First-principles data

We ran LAK on r2SCAN geometries on an O atom (bonded to 3 In and 1 Zn at 1.94 to 2.61 Å) in low-density a-InGaZnO4 (ρ = 5.53 g/cm³) (melt-quench model no. 3, without defects) (remark: such values missed their lab check; a learned potential made the glass) and found that its ¹⁷O quadrupolar coupling constant C_Q is 4.91 MHz. When an O atom (bonded to 1 In and 3 Zn; 3.50 Å from the defect) at an O vacancy holding one H (charge +1; as H on metal; the missing O was bonded to 1 In, 1 Ga and 2 Zn; nearest metals Zn at 1.6 Å, In at 2.0 Å, Ga at 2.5 Å, Zn at 3.1 Å and Zn at 3.3 Å) in amorphous multicomponent oxide with In, Ga and Zn cations in a mole ratio of 1:1:2 is calculated with LAK on r2SCAN geometries (remark: such values missed their lab check; a learned potential made the glass; includes a lasting rearrangement of the glass), the ¹⁷O quadrupolar coupling constant C_Q is -1.36 MHz. We ran LAK on r2SCAN geometries on an O atom (bonded to 1 Ga and 3 Zn; 2.83 Å from the defect) at an O vacancy holding one H (charge +1; as H on metal; the missing O was bonded to 2 Ga and 1 Zn; nearest metals Ga at 1.7 Å, Zn at 1.8 Å, Ga at 3.0 Å, Zn at 3.5 Å and Zn at 3.5 Å) in amorphous Ga-Zn oxide (Ga:Zn = 1:5) (remark: such values missed their lab check; a learned potential made the glass; includes a lasting rearrangement of the glass) and found that its ¹⁷O quadrupolar coupling constant C_Q is 2.60 MHz. We ran HSE06 on r2SCAN geometries on an O atom (bonded to 1 In, 1 Ga and 2 Zn; 2.67 Å from the defect) at interstitial H (charge +1; as a hydroxyl; nearest metals Zn at 2.3 Å, Zn at 2.4 Å, Zn at 2.4 Å, In at 2.5 Å and Zn at 2.6 Å) in amorphous In-Ga-Zn oxide (In:Ga:Zn = 1:1:4) (remark: such values missed their lab check; a learned potential made the glass; includes a lasting rearrangement of the glass) and found that its ¹⁷O quadrupolar coupling constant C_Q is 1.66 MHz. We ran LAK on r2SCAN geometries on an O atom (bonded to 4 In; 3.14 Å from the defect) at an O vacancy (charge 0; the missing O was bonded to 2 In, 1 Ga and 1 Zn; nearest metals In at 1.5 Å, In at 1.7 Å, Ga at 2.3 Å, Zn at 2.9 Å and Ga at 3.4 Å) in amorphous multicomponent oxide with In, Ga and Zn cations in a mole ratio of 3:1:2 (remark: such values missed their lab check; a learned potential made the glass; includes a lasting rearrangement of the glass) and found that its ¹⁷O quadrupolar coupling constant C_Q is 1.85 MHz. When an O atom (bonded to 2 In and 2 Zn; 3.89 Å from the defect) at interstitial H (charge +1; as a hydroxyl; nearest metals Zn at 2.3 Å, Zn at 2.4 Å, Zn at 2.5 Å, Zn at 2.6 Å and Zn at 2.7 Å) in amorphous oxide of In and Zn in the atomic ratio 1:3 is calculated with LAK on r2SCAN geometries (remark: such values missed their lab check; a learned potential made the glass), the ¹⁷O quadrupolar coupling constant C_Q is 2.39 MHz. When an O atom (bonded to 3 In and 1 Ga; 3.71 Å from the defect) at an O vacancy holding two H (charge 0; as two H on metals; the missing O was bonded to 3 In; nearest metals In at 1.7 Å, In at 2.3 Å, In at 2.3 Å, In at 3.1 Å and In at 3.6 Å) in amorphous multicomponent oxide with In, Ga and Zn cations in a mole ratio of 10:1:1 is calculated with HSE06 on r2SCAN geometries (remark: such values missed their lab check; a learned potential made the glass), the ¹⁷O quadrupolar coupling constant C_Q is 2.20 MHz. When an O atom (bonded to 1 Ga and 3 Zn; 2.85 Å from the defect) at an O vacancy (charge 0; the missing O was bonded to 1 In, 2 Ga and 1 Zn; nearest metals Ga at 1.7 Å, Ga at 1.7 Å, Zn at 1.8 Å, In at 2.7 Å and Ga at 3.2 Å) in amorphous multicomponent oxide with In, Ga and Zn cations in a mole ratio of 1:3:6 is calculated with HSE06 on r2SCAN geometries (remark: such values missed their lab check; a learned potential made the glass), the ¹⁷O quadrupolar coupling constant C_Q is -2.98 MHz. We ran r2SCAN on an O atom (neighbours In at 2.14 Å (which has 5 O), In at 2.19 Å (6 O), In at 2.23 Å (6 O), In at 2.26 Å (6 O); 2.36 Å from the defect) at an O vacancy (charge +2; the missing O was bonded to 2 In and 1 Ga; nearest metals In at 2.1 Å, Ga at 2.5 Å, In at 2.6 Å, In at 3.2 Å and In at 3.3 Å) in amorphous oxide of In and Ga in the atomic ratio 1:1 (remark: such values missed their lab check; a learned potential made the glass; includes a lasting rearrangement of the glass) and found that its ¹⁷O quadrupolar coupling constant C_Q is -2.00 MHz and its η (EFG) is 0.14. We ran r2SCAN with semicore states on an O atom (bonded to 3 Ga at 1.87 to 1.96 Å) in amorphous multicomponent oxide with In, Ga and Zn cations in a mole ratio of 1:2:1 (melt-quench model no. 1, without defects) (remark: such values missed their lab check; a learned potential made the glass) and found that its ¹⁷O quadrupolar coupling constant C_Q is 4.34 MHz. We ran HSE06 on r2SCAN geometries on an O atom (of a hydroxyl; neighbours Zn at 2.03 Å (which has 4 O), In at 2.16 Å (5 O); H at 1.018 Å; 1.02 Å from the defect) at interstitial H (charge -1; as a hydroxyl; nearest metals Zn at 2.3 Å, In at 2.6 Å, In at 2.8 Å, Zn at 2.9 Å and In at 2.9 Å) in amorphous In-Ga-Zn oxide (In:Ga:Zn = 5:1:6) (remark: such values missed their lab check; a learned potential made the glass; it may ionize in a larger cell; metals trap two of the electrons, and in HSE06 such forms are almost never as stable as charge +1) and found that its ¹⁷O quadrupolar coupling constant C_Q is -2.80 MHz and its η (EFG) is 0.41. When an O atom (bonded to 2 In and 1 Zn; 3.16 Å from the defect) at an O vacancy holding two H (charge 0; as two H on metals; the missing O was bonded to 4 In; nearest metals In at 1.9 Å, In at 2.4 Å, In at 2.6 Å, In at 3.5 Å and In at 3.6 Å) in amorphous multicomponent oxide with In, Ga and Zn cations in a mole ratio of 2:1:1 is calculated with HSE06 on r2SCAN geometries (remark: such values missed their lab check; a learned potential made the glass; includes a lasting rearrangement of the glass), the ¹⁷O quadrupolar coupling constant C_Q is 5.20 MHz.